| formula | system | functional | remark | energy relative to the average O site, charge +1 [eV] |
|---|---|---|---|---|
| H_i defect in amorphous In-Ga-Mg oxide, cation ratio In:Ga:Mg = 1:1:1 | averaged over O sites with 2 Ga + 2 Mg neighbours | DFT-r2SCAN | a learned potential made the glass; not checked against measurements | 0.27 |